## Sc₇Pt₂Se₂ [Imm2]
DFT-r2SCAN results
plasma frequency ωp: 2.12 eV
Fermi-surface rms average of vF: 2.23 ×10⁵ m/s
bulk resistivity × electron mean free path: 26.1 ×10⁻¹⁶ Ω m²
min. plasma freq.: 0.85 eV
maximum Drude plasma frequency: 3.37 eV
ρλ along the most favorable axis: 10.8 ×10⁻¹⁶ Ω m²

## CaIrGaSn [C2/m]
DFT-r2SCAN results
plasma frequency ωp: 4.43 eV
Fermi-surface rms average of vF: 6.20 ×10⁵ m/s
bulk resistivity × electron mean free path: 16.2 ×10⁻¹⁶ Ω m²
min. plasma freq.: 3.22 eV
maximum Drude plasma frequency: 5.26 eV
ρλ along the most favorable axis: 11.7 ×10⁻¹⁶ Ω m²

## PdPtCuSn [I-4m2]
DFT-r2SCAN results
plasma frequency ωp: 6.77 eV
Fermi-surface rms average of vF: 9.18 ×10⁵ m/s
bulk resistivity × electron mean free path: 10.6 ×10⁻¹⁶ Ω m²
min. plasma freq.: 5.79 eV
maximum Drude plasma frequency: 8.39 eV
ρλ along the most favorable axis: 7.28 ×10⁻¹⁶ Ω m²

## Ti₃TaC [C2/m]
DFT-r2SCAN results
plasma frequency ωp: 2.49 eV
Fermi-surface rms average of vF: 1.81 ×10⁵ m/s
bulk resistivity × electron mean free path: 16.1 ×10⁻¹⁶ Ω m²
min. plasma freq.: 2.14 eV
maximum Drude plasma frequency: 2.80 eV
ρλ along the most favorable axis: 13.5 ×10⁻¹⁶ Ω m²

## YZn4 [I4/mmm]
DFT-r2SCAN results
plasma frequency ωp: 4.60 eV
Fermi-surface rms average of vF: 7.80 ×10⁵ m/s
bulk resistivity × electron mean free path: 19.0 ×10⁻¹⁶ Ω m²
min. plasma freq.: 4.15 eV
maximum Drude plasma frequency: 5.40 eV
ρλ along the most favorable axis: 14.1 ×10⁻¹⁶ Ω m²

## Nb₃WSe₂S₆ [Imm2]
r2SCAN+rVV10 results
plasma frequency ωp: 1.77 eV
Fermi-surface rms average of vF: 2.95 ×10⁵ m/s
bulk resistivity × electron mean free path: 51.4 ×10⁻¹⁶ Ω m²
min. plasma freq.: 1.06 eV
maximum Drude plasma frequency: 2.24 eV
ρλ along the most favorable axis: 31.2 ×10⁻¹⁶ Ω m²

## YSc2Zn [Immm]
DFT-r2SCAN results
plasma frequency ωp: 2.69 eV
Fermi-surface rms average of vF: 2.54 ×10⁵ m/s
bulk resistivity × electron mean free path: 18.4 ×10⁻¹⁶ Ω m²
min. plasma freq.: 2.29 eV
maximum Drude plasma frequency: 3.06 eV
ρλ along the most favorable axis: 15.9 ×10⁻¹⁶ Ω m²

## SrCu₄Ga₄ [I4/m]
DFT-r2SCAN results
plasma frequency ωp: 3.24 eV
Fermi-surface rms average of vF: 6.49 ×10⁵ m/s
bulk resistivity × electron mean free path: 33.3 ×10⁻¹⁶ Ω m²
min. plasma freq.: 2.65 eV
maximum Drude plasma frequency: 4.17 eV
ρλ along the most favorable axis: 21.3 ×10⁻¹⁶ Ω m²

## Ba₄InSn [C2/c]
DFT-r2SCAN results
plasma frequency ωp: 1.54 eV
Fermi-surface rms average of vF: 3.67 ×10⁵ m/s
bulk resistivity × electron mean free path: 82.9 ×10⁻¹⁶ Ω m²
min. plasma freq.: 0.91 eV
maximum Drude plasma frequency: 2.23 eV
ρλ along the most favorable axis: 44.1 ×10⁻¹⁶ Ω m²

## ScPtB₄ [Pbam]
DFT-r2SCAN results
plasma frequency ωp: 2.91 eV
Fermi-surface rms average of vF: 3.27 ×10⁵ m/s
bulk resistivity × electron mean free path: 22.0 ×10⁻¹⁶ Ω m²
min. plasma freq.: 2.80 eV
maximum Drude plasma frequency: 3.02 eV
ρλ along the most favorable axis: 21.2 ×10⁻¹⁶ Ω m²

## Sc₃Mg₂Cu₃ [Immm]
DFT-r2SCAN results
plasma frequency ωp: 4.46 eV
Fermi-surface rms average of vF: 4.70 ×10⁵ m/s
bulk resistivity × electron mean free path: 12.8 ×10⁻¹⁶ Ω m²
min. plasma freq.: 4.26 eV
maximum Drude plasma frequency: 4.73 eV
ρλ along the most favorable axis: 12.1 ×10⁻¹⁶ Ω m²

## CoNi₃Ge₂ [P1̄]
DFT-r2SCAN results
plasma frequency ωp: 2.06 eV
Fermi-surface rms average of vF: 2.35 ×10⁵ m/s
bulk resistivity × electron mean free path: 29.6 ×10⁻¹⁶ Ω m²
min. plasma freq.: 1.96 eV
maximum Drude plasma frequency: 2.17 eV
ρλ along the most favorable axis: 26.3 ×10⁻¹⁶ Ω m²

## CaPt₆Ga₁₂ [R3̄m]
DFT-r2SCAN results
plasma frequency ωp: 2.17 eV
Fermi-surface rms average of vF: 4.45 ×10⁵ m/s
bulk resistivity × electron mean free path: 50.8 ×10⁻¹⁶ Ω m²
min. plasma freq.: 2.13 eV
maximum Drude plasma frequency: 2.19 eV
ρλ along the most favorable axis: 50.3 ×10⁻¹⁶ Ω m²

## HgAsP [P1̄]
r2SCAN+rVV10 results
plasma frequency ωp: 4.34 eV
Fermi-surface rms average of vF: 7.52 ×10⁵ m/s
bulk resistivity × electron mean free path: 21.7 ×10⁻¹⁶ Ω m²
min. plasma freq.: 3.46 eV
maximum Drude plasma frequency: 5.17 eV
ρλ along the most favorable axis: 16.3 ×10⁻¹⁶ Ω m²

## CaRu₂Sb₃ [Cmcm]
DFT-r2SCAN results
plasma frequency ωp: 2.99 eV
Fermi-surface rms average of vF: 3.85 ×10⁵ m/s
bulk resistivity × electron mean free path: 24.4 ×10⁻¹⁶ Ω m²
min. plasma freq.: 1.90 eV
maximum Drude plasma frequency: 3.63 eV
ρλ along the most favorable axis: 18.1 ×10⁻¹⁶ Ω m²

## Mn₂CoPt₉ [P4/mmm]
DFT-r2SCAN results
plasma frequency ωp: 5.43 eV
Fermi-surface rms average of vF: 4.73 ×10⁵ m/s
bulk resistivity × electron mean free path: 8.98 ×10⁻¹⁶ Ω m²
min. plasma freq.: 4.93 eV
maximum Drude plasma frequency: 5.66 eV
ρλ along the most favorable axis: 8.37 ×10⁻¹⁶ Ω m²

## CaPt₄P₂ [P4₂/mnm]
DFT-r2SCAN results
plasma frequency ωp: 3.60 eV
Fermi-surface rms average of vF: 4.77 ×10⁵ m/s
bulk resistivity × electron mean free path: 19.9 ×10⁻¹⁶ Ω m²
min. plasma freq.: 3.53 eV
maximum Drude plasma frequency: 3.72 eV
ρλ along the most favorable axis: 17.5 ×10⁻¹⁶ Ω m²

## MnPt₃ [Cmmm]
DFT-r2SCAN results
plasma frequency ωp: 6.10 eV
Fermi-surface rms average of vF: 5.18 ×10⁵ m/s
bulk resistivity × electron mean free path: 7.60 ×10⁻¹⁶ Ω m²
min. plasma freq.: 5.74 eV
maximum Drude plasma frequency: 6.43 eV
ρλ along the most favorable axis: 6.81 ×10⁻¹⁶ Ω m²

## BaSrGa2 [P4/mmm]
DFT-r2SCAN results
plasma frequency ωp: 4.62 eV
Fermi-surface rms average of vF: 7.02 ×10⁵ m/s
bulk resistivity × electron mean free path: 16.8 ×10⁻¹⁶ Ω m²
min. plasma freq.: 3.25 eV
maximum Drude plasma frequency: 5.18 eV
ρλ along the most favorable axis: 13.1 ×10⁻¹⁶ Ω m²

## BaIn₆Bi₄ [P6̄m2]
r2SCAN+rVV10 results
plasma frequency ωp: 2.16 eV
Fermi-surface rms average of vF: 4.01 ×10⁵ m/s
bulk resistivity × electron mean free path: 45.4 ×10⁻¹⁶ Ω m²
min. plasma freq.: 2.15 eV
maximum Drude plasma frequency: 2.20 eV
ρλ along the most favorable axis: 43.6 ×10⁻¹⁶ Ω m²

## Mg₁₂In₅Ga₂ [C2/m]
DFT-r2SCAN results
plasma frequency ωp: 4.77 eV
Fermi-surface rms average of vF: 7.59 ×10⁵ m/s
bulk resistivity × electron mean free path: 17.8 ×10⁻¹⁶ Ω m²
min. plasma freq.: 4.29 eV
maximum Drude plasma frequency: 5.46 eV
ρλ along the most favorable axis: 14.5 ×10⁻¹⁶ Ω m²

## BaLaAl [Cmcm]
DFT-r2SCAN results
plasma frequency ωp: 1.69 eV
Fermi-surface rms average of vF: 2.35 ×10⁵ m/s
bulk resistivity × electron mean free path: 47.4 ×10⁻¹⁶ Ω m²
min. plasma freq.: 0.57 eV
maximum Drude plasma frequency: 2.21 eV
ρλ along the most favorable axis: 28.9 ×10⁻¹⁶ Ω m²

## Ce [Cmcm]
DFT-r2SCAN results
plasma frequency ωp: 4.54 eV
Fermi-surface rms average of vF: 3.17 ×10⁵ m/s
bulk resistivity × electron mean free path: 8.54 ×10⁻¹⁶ Ω m²
min. plasma freq.: 4.19 eV
maximum Drude plasma frequency: 5.00 eV
ρλ along the most favorable axis: 7.01 ×10⁻¹⁶ Ω m²

## Ni₄Ir₃ [I4/mmm]
DFT-r2SCAN results
plasma frequency ωp: 5.24 eV
Fermi-surface rms average of vF: 3.46 ×10⁵ m/s
bulk resistivity × electron mean free path: 6.87 ×10⁻¹⁶ Ω m²
min. plasma freq.: 3.25 eV
maximum Drude plasma frequency: 5.99 eV
ρλ along the most favorable axis: 5.11 ×10⁻¹⁶ Ω m²